Calculated properties

| formula | space group | case | theory | result |
|---|---|---|---|---|
| CaLaFe4Ge4 | P4/mmm | - | HSEsol | density of states within about 0.2 eV of the Fermi level 0.386 states/eV per atom; spin polarisation near the Fermi level -36.51 %; largest spin moment on one atom 3.090 μB |
| SnVMoS6 | P3m1 | at 3 GPa | rev-vdW-DF2 | density of states within about 0.2 eV of the Fermi level 0.320 states/eV per atom; spin polarisation near the Fermi level 21.46 %; largest spin moment on one atom 0.963 μB |
| Cr3Nb2N5 | P-6m2, #187 | - | r2SCAN meta-GGA | density of states within about 0.2 eV of the Fermi level 0.710 states/eV per atom |
| PbHf4C2As | P-6m2, #187 | - | DFT (PBEsol) | density of states within about 0.2 eV of the Fermi level 0.273 states/eV per atom |
| ordered NiSi0.25Ge0.75 | Pm, #6 | under biaxial strain of +3% in the (010) plane | r2SCAN meta-GGA | density of states within about 0.2 eV of the Fermi level 0.304 states/eV per atom; mean in-plane stress, positive in tension 3.432 GPa |
| Ti2Mn2Ir2GaAl | P-4m2 | - | BLYP | density of states within about 0.2 eV of the Fermi level 0.829 states/eV per atom; spin polarisation near the Fermi level -89.09 %; largest spin moment on one atom 1.094 μB |
| Mo5AlTi | Fmm2, #42 | - | DFT (PBEsol) | density of states within about 0.2 eV of the Fermi level 0.723 states/eV per atom |
| ZrHf3C2Te2 | P3m1, #156 | - | r2SCAN meta-GGA | density of states within about 0.2 eV of the Fermi level 0.213 states/eV per atom; shear modulus (Hill average) 101.9 GPa; Young's modulus (Hill average) 248.6 GPa; elastic constant C11 268.1 GPa; elastic constant C12 78.20 GPa; elastic constant C13 87.92 GPa |
| Hf2MoCd | P4/mmm | - | WC | density of states within about 0.2 eV of the Fermi level 0.757 states/eV per atom; mean Fermi velocity 3.760 10⁵ m/s |
| γ′-AlPt3 | - | under biaxial strain of +2% in the (111) plane | optB88-vdW | density of states within about 0.2 eV of the Fermi level 0.725 states/eV per atom; mean Fermi velocity 3.770 10⁵ m/s; energy relative to the unstrained cell 12.67 meV/atom; mean in-plane stress, positive in tension 6.360 GPa |
| RuO2 | P42/mnm | - | optB88-vdW | density of states within about 0.2 eV of the Fermi level 0.595 states/eV per atom |
| RuTi3 | Pm-3n, #223 | - | DFT (PBEsol) | density of states within about 0.2 eV of the Fermi level 1.405 states/eV per atom |